1. KTlF4 (space group P4/mmm): DFT (r2SCAN) E_f -2.4 eV per atom
2. InAlTeO6 (space group P312): DFT (r2SCAN) E_f -2.0 eV per atom
3. BaCa3Au4 (space group P2/c): DFT-PBE E_f -0.8 eV per atom
4. Pd9Tl2Pb (space group I4mm): DFT (r2SCAN) E_f -0.3 eV per atom
5. Ac2ThN2 (space group P-3m1): DFT (r2SCAN) E_f -1.2 eV per atom
6. LaNi (space group Pm-3m): DFT (r2SCAN) E_f -0.2 eV per atom; vs experimental value: LaNi (CrB type, Cmcm): formation enthalpy -49.6 kJ/mol, or -0.257 eV/atom
7. rock salt yttrium monotelluride: DFT (r2SCAN) E_f -1.5 eV per atom
8. In2SiSe3 (space group P-1): r2SCAN+rVV10 E_f -0.4 eV per atom
9. Th3N3Te2 (space group I4/mmm): r2SCAN+rVV10 E_f -2.0 eV per atom
10. La4Ir16B16H (space group P-4), ISPIN = 1: DFT (r2SCAN) E_f -0.6 eV per atom
11. YTaC2 (space group R-3m): DFT (r2SCAN) E_f -0.6 eV per atom
12. spinel Y2MgSe4: r2SCAN+rVV10 E_f -2.0 eV per atom
13. sulvanite Cu3NbTe4 (space group P-43m): r2SCAN+D4 E_f -0.3 eV per atom
14. zavaritskite (bismuth oxide fluoride) (space group P4/nmm): r2SCAN+rVV10 E_f -2.0 eV per atom
15. Ba2ScRh3 (space group Immm): DFT (r2SCAN) E_f -0.3 eV per atom
16. double perovskite Ba2MgMoO6: r2SCAN+rVV10 E_f -3.0 eV per atom
17. GdIBrCl (space group Cmc21): r2SCAN+rVV10 E_f -2.1 eV per atom
18. ZrPtAu (space group Cmcm): r2SCAN+rVV10 E_f -1.0 eV per atom
19. InAlO3 (space group P6_3/mmc): DFT-PBE E_f -2.2 eV per atom
20. SrHgO2 (space group R-3m): DFT (r2SCAN) E_f -1.9 eV per atom
21. Rb2SF6 (space group Fm-3m): r2SCAN+rVV10 E_f -2.3 eV per atom
22. Mg2V2O7 (magnesium pyrovanadate) (space group P-1): DFT (r2SCAN) E_f -2.8 eV per atom; vs experimental value: formation enthalpy -2835.9 kJ/mol (triclinic, 298 K)
23. Cs3LaAsO3(AsO4) (space group P3m1): DFT (r2SCAN) E_f -2.2 eV per atom
24. RbPrSe2 (space group R-3m): r2SCAN+rVV10 E_f -2.0 eV per atom
25. NaLaTe2 (space group I41/amd): r2SCAN+rVV10 E_f -1.6 eV per atom
26. PbHfO4 (space group Cmmm): r2SCAN+rVV10 E_f -2.4 eV per atom
27. SrAlB3O7 (space group Cmme): DFT (r2SCAN) E_f -3.0 eV per atom
28. BiCdO2Br (space group Cmcm): r2SCAN+rVV10 E_f -1.3 eV per atom
29. Li2PdCl6 (space group C2): r2SCAN+rVV10 E_f -1.3 eV per atom
30. BaSbO2I (space group P4/nmm): r2SCAN+rVV10 E_f -1.9 eV per atom
31. PtO2N2Cl6 (space group P2_1/c): r2SCAN+rVV10 E_f -0.4 eV per atom
32. HgCl2 (mercury dichloride) (space group Pnma): HSE06+D3 E_f -0.8 eV per atom; vs experimental value: formation enthalpy -224.3 kJ/mol (298.15 K)